First-principles data

At the HSE06 hybrid DFT level, Ba$_{4}$Sr$_{3}$MgSn$_{4}$ [Pm] shows a mean distance from the Sn site to its first shell of neighbours of 3.528 Å. At the r2SCAN meta-GGA level, Au$_{3}$AgIn$_{3}$Sn$_{2}$ [C222$_{1}$] (remark: doubtful: the result may have an error that comes from the set-up or the analysis) shows a mean distance from the Sn site to its first shell of neighbours of 3.023 Å. At the rev-vdW-DF2 level, Sn$_{2}$SeTe [P2$_{1}$/m] shows a mean distance from the Sn site to its first shell of neighbours of 3.060 Å. According to r2SCAN meta-GGA, HfSnO$_{4}$ [C2/m] has a mean distance from the Sn site to its first shell of neighbours of 1.942 Å. At the DFT (PBEsol) level, SnLaCuAsP [Cm] shows a mean distance from the Sn site to its first shell of neighbours of 2.746 Å. At the r2SCAN meta-GGA level, PbSn$_{4}$O$_{9}$ [C2] shows a mean distance from the Sn site to its first shell of neighbours of 2.008 Å. According to r²SCAN+rVV10, Sn$_{6}$H$_{18}$F$_{2}$N$_{2}$Pd [C2/m] has a mean distance from the Sn site to its first shell of neighbours of 1.711 Å. According to r2SCAN meta-GGA, SnGeO$_{4}$ [Cm] has a mean distance from the Sn site to its first shell of neighbours of 2.034 Å. According to r2SCAN meta-GGA, Sn$_{7}$Si$_{2}$C$_{3}$ [Cm] has a mean distance from the Sn site to its first shell of neighbours of 2.410 Å.